{"compound": "Cd₂Sn₂SbAs₃", "space_group": "C2", "system": "electrons", "method": "HSE06 with spin–orbit coupling", "600 K Seebeck coefficient when doped to 1e+18 carriers per cubic centimeter [μV/K]": -120, "600 K Seebeck coefficient when doped to 1e+19 carriers per cubic centimeter [μV/K]": -66}
{"compound": "Cu₂ZrSe₂S", "space_group": "C2/m", "system": "electrons", "method": "r2SCAN with spin–orbit coupling", "remark": "The undoped crystal's own electrons and holes change the coefficient by 10 μV/K or more up to 10¹⁸ per cm³ at 600 K and up to 10¹⁹ at 900 K, and the second set's often at heavier doping and lower temperature too. Those values hang on the gap, and on giving electrons and holes the same relaxation time. r2SCAN usually makes a gap too narrow. HSE06 gives these bands a gap of 1.15 eV", "600 K Seebeck coefficient when doped to 1e+18 carriers per cubic centimeter [μV/K]": -543, "600 K Seebeck coefficient when doped to 1e+19 carriers per cubic centimeter [μV/K]": -412, "600 K Seebeck coefficient when doped to 1e+20 carriers per cubic centimeter [μV/K]": -221, "600 K Seebeck coefficient when doped to 1e+21 carriers per cubic centimeter [μV/K]": -44}
{"compound": "BiScV₂O₈", "space_group": "P3̄m1", "system": "electrons", "method": "r2SCAN with spin–orbit coupling", "600 K Seebeck coefficient when doped to 1e+18 carriers per cubic centimeter [μV/K]": -698, "600 K Seebeck coefficient when doped to 1e+19 carriers per cubic centimeter [μV/K]": -500, "600 K Seebeck coefficient when doped to 1e+20 carriers per cubic centimeter [μV/K]": -302, "600 K Seebeck coefficient when doped to 1e+21 carriers per cubic centimeter [μV/K]": -109}
{"compound": "Ba₂ZnSb₂", "space_group": "Ibam", "system": "electrons", "method": "HSE06 with spin–orbit coupling", "600 K Seebeck coefficient when doped to 1e+18 carriers per cubic centimeter [μV/K]": -506, "600 K Seebeck coefficient when doped to 1e+19 carriers per cubic centimeter [μV/K]": -404, "600 K Seebeck coefficient when doped to 1e+20 carriers per cubic centimeter [μV/K]": -218, "600 K Seebeck coefficient when doped to 1e+21 carriers per cubic centimeter [μV/K]": -83}
{"compound": "SrCaMgSbP", "space_group": "Cmc2₁", "system": "electrons", "method": "r2SCAN with spin–orbit coupling", "600 K Seebeck coefficient when doped to 1e+18 carriers per cubic centimeter [μV/K]": -499, "600 K Seebeck coefficient when doped to 1e+19 carriers per cubic centimeter [μV/K]": -304, "600 K Seebeck coefficient when doped to 1e+20 carriers per cubic centimeter [μV/K]": -133, "600 K Seebeck coefficient when doped to 1e+21 carriers per cubic centimeter [μV/K]": -58}
{"compound": "Nb₂Ru₃Si₂", "space_group": "R3m", "system": "electrons", "method": "HSE06 with spin–orbit coupling", "600 K Seebeck coefficient when doped to 1e+18 carriers per cubic centimeter [μV/K]": -516, "600 K Seebeck coefficient when doped to 1e+19 carriers per cubic centimeter [μV/K]": -331, "600 K Seebeck coefficient when doped to 1e+20 carriers per cubic centimeter [μV/K]": -150, "600 K Seebeck coefficient when doped to 1e+21 carriers per cubic centimeter [μV/K]": -42}
{"compound": "KCdSb", "space_group": "P4/nmm", "system": "holes", "method": "HSE06 with spin–orbit coupling", "600 K Seebeck coefficient when doped to 1e+18 carriers per cubic centimeter [μV/K]": -70, "600 K Seebeck coefficient when doped to 1e+19 carriers per cubic centimeter [μV/K]": 54, "600 K Seebeck coefficient when doped to 1e+20 carriers per cubic centimeter [μV/K]": 151, "600 K Seebeck coefficient when doped to 1e+21 carriers per cubic centimeter [μV/K]": 62}
{"compound": "Ba₆Mg₇H₂₆", "space_group": "Immm", "system": "holes", "method": "r2SCAN with spin–orbit coupling", "600 K Seebeck coefficient when doped to 1e+18 carriers per cubic centimeter [μV/K]": 678, "600 K Seebeck coefficient when doped to 1e+19 carriers per cubic centimeter [μV/K]": 480, "600 K Seebeck coefficient when doped to 1e+20 carriers per cubic centimeter [μV/K]": 280, "600 K Seebeck coefficient when doped to 1e+21 carriers per cubic centimeter [μV/K]": 73}
{"compound": "SrCaZnAs₂", "space_group": "Cmc2₁", "system": "electrons", "method": "HSE06 with spin–orbit coupling", "600 K Seebeck coefficient when doped to 1e+18 carriers per cubic centimeter [μV/K]": -485, "600 K Seebeck coefficient when doped to 1e+19 carriers per cubic centimeter [μV/K]": -291, "600 K Seebeck coefficient when doped to 1e+20 carriers per cubic centimeter [μV/K]": -124}
{"compound": "WMoS₄", "space_group": "Cmm2", "system": "holes", "method": "HSE06 with spin–orbit coupling", "600 K Seebeck coefficient when doped to 1e+18 carriers per cubic centimeter [μV/K]": 540, "600 K Seebeck coefficient when doped to 1e+19 carriers per cubic centimeter [μV/K]": 344, "600 K Seebeck coefficient when doped to 1e+20 carriers per cubic centimeter [μV/K]": 160, "600 K Seebeck coefficient when doped to 1e+21 carriers per cubic centimeter [μV/K]": 63}
{"compound": "Na2HPO4·H2O", "space_group": "P-1", "system": "holes", "method": "r2SCAN with spin–orbit coupling", "remark": "The holes are so heavy that they may hop rather than move in bands, which the calculation assumes", "600 K Seebeck coefficient when doped to 1e+18 carriers per cubic centimeter [μV/K]": 842, "600 K Seebeck coefficient when doped to 1e+19 carriers per cubic centimeter [μV/K]": 643, "600 K Seebeck coefficient when doped to 1e+20 carriers per cubic centimeter [μV/K]": 445, "600 K Seebeck coefficient when doped to 1e+21 carriers per cubic centimeter [μV/K]": 244}
{"compound": "Ag2PbGeS4", "space_group": "Ama2", "system": "electrons", "method": "r2SCAN with spin–orbit coupling", "remark": "The undoped crystal's own electrons and holes change the coefficient by 10 μV/K or more up to 10¹⁸ per cm³ at 900 K, and the second set's often at heavier doping and lower temperature too. Those values hang on the gap, and on giving electrons and holes the same relaxation time. r2SCAN usually makes a gap too narrow. HSE06 gives these bands a gap of 1.84 eV", "600 K Seebeck coefficient when doped to 1e+18 carriers per cubic centimeter [μV/K]": -661, "600 K Seebeck coefficient when doped to 1e+19 carriers per cubic centimeter [μV/K]": -463, "600 K Seebeck coefficient when doped to 1e+20 carriers per cubic centimeter [μV/K]": -270, "600 K Seebeck coefficient when doped to 1e+21 carriers per cubic centimeter [μV/K]": -98}
{"compound": "Nb₂SbO₇F", "space_group": "Cmmm", "system": "electrons", "method": "HSE06 with spin–orbit coupling", "600 K Seebeck coefficient when doped to 1e+18 carriers per cubic centimeter [μV/K]": -492, "600 K Seebeck coefficient when doped to 1e+19 carriers per cubic centimeter [μV/K]": -303, "600 K Seebeck coefficient when doped to 1e+20 carriers per cubic centimeter [μV/K]": -173, "600 K Seebeck coefficient when doped to 1e+21 carriers per cubic centimeter [μV/K]": -103}
{"compound": "LiLa₂VO₆", "space_group": "P1̄", "system": "electrons", "method": "HSE06 with spin–orbit coupling", "remark": "The electrons are so heavy that they may hop rather than move in bands, which the calculation assumes", "600 K Seebeck coefficient when doped to 1e+18 carriers per cubic centimeter [μV/K]": -819, "600 K Seebeck coefficient when doped to 1e+19 carriers per cubic centimeter [μV/K]": -621, "600 K Seebeck coefficient when doped to 1e+20 carriers per cubic centimeter [μV/K]": -422, "600 K Seebeck coefficient when doped to 1e+21 carriers per cubic centimeter [μV/K]": -222}
{"compound": "CaLaBiTe", "space_group": "R3m", "system": "electrons", "method": "HSE06 with spin–orbit coupling", "600 K Seebeck coefficient when doped to 1e+18 carriers per cubic centimeter [μV/K]": -121, "600 K Seebeck coefficient when doped to 1e+19 carriers per cubic centimeter [μV/K]": -223, "600 K Seebeck coefficient when doped to 1e+20 carriers per cubic centimeter [μV/K]": -166, "600 K Seebeck coefficient when doped to 1e+21 carriers per cubic centimeter [μV/K]": -51}
{"compound": "WO3", "space_group": "P63/mcm", "system": "electrons", "method": "r2SCAN with spin–orbit coupling", "600 K Seebeck coefficient when doped to 1e+18 carriers per cubic centimeter [μV/K]": -530, "600 K Seebeck coefficient when doped to 1e+19 carriers per cubic centimeter [μV/K]": -338, "600 K Seebeck coefficient when doped to 1e+20 carriers per cubic centimeter [μV/K]": -184, "600 K Seebeck coefficient when doped to 1e+21 carriers per cubic centimeter [μV/K]": -63}